{"compound": "V", "space_group": "Im3̄m", "system": "interstitial H atom (Hᵢ), p(H₂) = 1 bar, compound formation neglected", "method": "RPBE on rescaled r2SCAN geometries", "remark": "run without spin, though r2SCAN would give the crystal moments; beyond the dilute limit, so only a formal value", "log10 of the solubility in H atoms per host atom (100 °C)": -0.5, "log10 of the solubility in H atoms per host atom (400 °C)": -1.5}
{"compound": "W", "space_group": "Pm-3n", "system": "interstitial H, under 1 bar of H2, if no compound forms", "method": "RPBE on rescaled r2SCAN geometries", "log10 of the solubility in H atoms per host atom (100 °C)": -12.6, "log10 of the solubility in H atoms per host atom (400 °C)": -8.4, "log10 of the solubility in H atoms per host atom (800 °C)": -6.4}
{"compound": "Al", "space_group": "Fm3̄m", "system": "H–vacancy complex, vacancies in thermal equilibrium, H₂ partial pressure of 1 bar, neglecting compound formation", "method": "DFT (r2SCAN)", "remark": "not checked against measurements", "log10 of the solubility in H atoms per host atom (100 °C)": -18.1, "log10 of the solubility in H atoms per host atom (400 °C)": -11.1, "log10 of the solubility in H atoms per host atom (800 °C)": -7.9}
{"compound": "tantalum boride TaB₂", "space_group": "P6/mmm", "system": "interstitial H atom (Hᵢ), p(H₂) = 1 bar, compound formation neglected", "method": "DFT (r2SCAN)", "remark": "not checked against measurements; the real crystal is probably full of vacancies, unlike this ideal one", "log10 of the solubility in H atoms per host atom (100 °C)": -40.3, "log10 of the solubility in H atoms per host atom (400 °C)": -23.9, "log10 of the solubility in H atoms per host atom (800 °C)": -16.3}
{"compound": "Nb2N", "space_group": "P-31m", "system": "interstitial H, under 1 bar of H2, if no compound forms", "method": "RPBE on rescaled r2SCAN geometries", "remark": "not checked against measurements", "log10 of the solubility in H atoms per host atom (100 °C)": -5.1, "log10 of the solubility in H atoms per host atom (400 °C)": -4.5, "log10 of the solubility in H atoms per host atom (800 °C)": -4.2}
{"compound": "Mo", "space_group": "Im3̄m", "system": "H–vacancy complex, vacancies in thermal equilibrium, H₂ partial pressure of 1 bar, neglecting compound formation", "method": "r2SCAN+rVV10 on rescaled r2SCAN geometries", "remark": "not checked against measurements", "log10 of the solubility in H atoms per host atom (100 °C)": -38.5, "log10 of the solubility in H atoms per host atom (400 °C)": -22.2, "log10 of the solubility in H atoms per host atom (800 °C)": -14.6}
{"compound": "vanadium aluminum carbide V₂AlC", "space_group": "P6₃/mmc", "system": "interstitial H atom (Hᵢ), p(H₂) = 1 bar, compound formation neglected", "method": "DFT (r2SCAN)", "remark": "not checked against measurements", "log10 of the solubility in H atoms per host atom (100 °C)": -7.4, "log10 of the solubility in H atoms per host atom (400 °C)": -5.7, "log10 of the solubility in H atoms per host atom (800 °C)": -4.9}
{"compound": "Re", "space_group": "P63/mmc", "system": "H trapped at a vacancy, vacancies in equilibrium, under 1 bar of H2, if no compound forms", "method": "DFT (r2SCAN)", "remark": "not checked against measurements", "log10 of the solubility in H atoms per host atom (100 °C)": -42.6, "log10 of the solubility in H atoms per host atom (400 °C)": -25.0, "log10 of the solubility in H atoms per host atom (800 °C)": -16.9}
{"compound": "HfC", "space_group": "Fm-3m", "system": "interstitial H, under 1 bar of H2, if no compound forms", "method": "DFT (r2SCAN)", "remark": "not checked against measurements", "log10 of the solubility in H atoms per host atom (100 °C)": -15.4, "log10 of the solubility in H atoms per host atom (400 °C)": -9.9, "log10 of the solubility in H atoms per host atom (800 °C)": -7.4}
{"compound": "Mo2C", "space_group": "Pbcn", "system": "interstitial H, under 1 bar of H2, if no compound forms", "method": "r2SCAN+rVV10 on rescaled r2SCAN geometries", "remark": "not checked against measurements", "log10 of the solubility in H atoms per host atom (100 °C)": -5.4, "log10 of the solubility in H atoms per host atom (400 °C)": -4.6, "log10 of the solubility in H atoms per host atom (800 °C)": -4.2}
{"compound": "Ag", "space_group": "Fm-3m", "system": "H trapped at a vacancy, vacancies in equilibrium, under 1 bar of H2, if no compound forms", "method": "DFT (r2SCAN)", "remark": "not checked against measurements", "log10 of the solubility in H atoms per host atom (100 °C)": -19.2, "log10 of the solubility in H atoms per host atom (400 °C)": -11.6, "log10 of the solubility in H atoms per host atom (800 °C)": -8.0}
{"compound": "TiSi", "space_group": "Pnma", "system": "interstitial H, under 1 bar of H2, if no compound forms", "method": "PBEsol on rescaled r2SCAN geometries", "remark": "not checked against measurements", "log10 of the solubility in H atoms per host atom (100 °C)": -3.6, "log10 of the solubility in H atoms per host atom (400 °C)": -3.6, "log10 of the solubility in H atoms per host atom (800 °C)": -3.7}